Simulation summary

When ordered AgI0.75Cl0.25 (Pm-3m) is calculated with r2SCAN+rVV10, the m_h* along the heaviest direction is 0.45 m_e, the splitting between the top two valence bands at the VBM is 0.00 eV, the minimum energy separation to the next conduction band for states near the CBM is 0.69 eV, the minimum splitting between the top two valence bands near the VBM is 0.00 eV, the max(m_e*, m_h*) over all directions is 0.45 m_e and the max(m*_DOS,e, m*_DOS,h) is 1.39 m_e.
We ran r²SCAN on wolframite-type GaTaO4 (P2/c) and found that its m_h* along the heaviest direction is 4.62 m_e, its splitting between the top two valence bands at the VBM is 0.30 eV, its minimum energy separation to the next conduction band for states near the CBM is 0.02 eV, its minimum splitting between the top two valence bands near the VBM is 0.00 eV, its energy separation between the CBM and the opposite-spin conduction band edge is 0.00 eV and its absolute VBM offset between spin channels is 0.00 eV.
When Ag2GaSe2I (Cc) is calculated with r2SCAN+rVV10, the m_h* along the heaviest direction is 1.22 m_e, the splitting between the top two valence bands at the VBM is 0.29 eV, the minimum energy separation to the next conduction band for states near the CBM is 1.48 eV and the minimum splitting between the top two valence bands near the VBM is 0.18 eV.
We ran r2SCAN+rVV10 on rubidium silver palladium iodide (Rb2AgPdI5) (P4/mmm) and found that its m_h* along the heaviest direction is 0.75 m_e, its splitting between the top two valence bands at the VBM is 0.56 eV, its minimum energy separation to the next conduction band for states near the CBM is 4.05 eV, its minimum splitting between the top two valence bands near the VBM is 0.32 eV, its averaged effective mass of the heavier carrier type (electron or hole) is 0.33 m_e and its electron vs. hole anisotropy contrast is 2.6.
We ran r²SCAN on β-Zr2N2S and found that its m_h* along the heaviest direction is 0.57 m_e, its splitting between the top two valence bands at the VBM is 0.86 eV, its minimum energy separation to the next conduction band for states near the CBM is 0.38 eV, its minimum splitting between the top two valence bands near the VBM is 0.70 eV, its energy separation between the CBM and the opposite-spin conduction band edge is 0.00 eV and its absolute VBM offset between spin channels is 0.00 eV.
We ran r2SCAN+rVV10 on Zn2AsPSe6 (R3) (remark: or more) and found that its m_h* along the heaviest direction is 50 m_e.
We ran r2SCAN+rVV10 on ZnBe2I4Br2 (P-4n2) and found that its m_h* along the heaviest direction is 14.21 m_e, its splitting between the top two valence bands at the VBM is 0.00 eV, its minimum energy separation to the next conduction band for states near the CBM is 0.28 eV, its minimum splitting between the top two valence bands near the VBM is 0.00 eV, its energy separation between the CBM and the opposite-spin conduction band edge is 0.00 eV and its absolute VBM offset between spin channels is 0.00 eV.
We ran r2SCAN+rVV10 on potassium gold sulfide (KAu3S2) (P-3m1) and found that its m_h* along the heaviest direction is 1.02 m_e, its splitting between the top two valence bands at the VBM is 0.00 eV, its minimum energy separation to the next conduction band for states near the CBM is 1.05 eV and its minimum splitting between the top two valence bands near the VBM is 0.00 eV.
We ran r²SCAN on MgAl2Te2S2 (P-3m1) and found that its m_h* along the heaviest direction is 7.04 m_e, its DOS effective mass m_d* for holes is 2.35 m_e, its splitting between the top two valence bands at the VBM is 0.00 eV, its minimum splitting between the top two valence bands near the VBM is 0.00 eV and its n-type Fermi surface complexity factor N_v*K* is 10.5.
When BiGeSbO6 (P312) is calculated with r²SCAN, the m_h* along the heaviest direction is 0.80 m_e, the splitting between the top two valence bands at the VBM is 1.47 eV, the minimum energy separation to the next conduction band for states near the CBM is 1.62 eV and the minimum splitting between the top two valence bands near the VBM is 1.25 eV.
We ran r²SCAN on actinium zinc oxide (Ac2ZnO4) (I4/mmm) (remark: or more) and found that its m_h* along the heaviest direction is 50 m_e.
When ordered Hg0.5Zn0.5I2 (I-4) is calculated with r²SCAN, the m_h* along the heaviest direction is 1.14 m_e, the splitting between the top two valence bands at the VBM is 0.06 eV, the minimum energy separation to the next conduction band for states near the CBM is 1.56 eV, the minimum splitting between the top two valence bands near the VBM is 0.00 eV, the energy separation between the CBM and the opposite-spin conduction band edge is 0.00 eV and the absolute VBM offset between spin channels is 0.00 eV.
When strontium tin sulfide (Sr3SnS4) (R3m) is calculated with r²SCAN, the m_h* along the heaviest direction is 0.24 m_e, the splitting between the top two valence bands at the VBM is 2.62 eV, the minimum energy separation to the next conduction band for states near the CBM is 0.01 eV, the minimum splitting between the top two valence bands near the VBM is 2.50 eV and the max(m_e*, m_h*) over all directions is 0.50 m_e.
We ran r²SCAN on Cr4TaN5 (P-6m2) and found that its m_h* along the heaviest direction is 6.06 m_e, its splitting between the top two valence bands at the VBM is 1.06 eV, its minimum energy separation to the next conduction band for states near the CBM is 0.01 eV and its minimum splitting between the top two valence bands near the VBM is 0.85 eV.
When silver bismuth telluride (AgBiTe2) (R-3m) is calculated with r²SCAN, the m_h* along the heaviest direction is 0.221 m_e, the splitting between the top two valence bands at the VBM is 0.36 eV and the n-type Fermi surface complexity factor N_v*K* is 9.7.
When zirconium tin oxide (ZrSnO4) (Pmn21) is calculated with r2SCAN+rVV10, the m_h* along the heaviest direction is 1.99 m_e, the splitting between the top two valence bands at the VBM is 0.64 eV, the minimum energy separation to the next conduction band for states near the CBM is 1.13 eV and the minimum splitting between the top two valence bands near the VBM is 0.31 eV.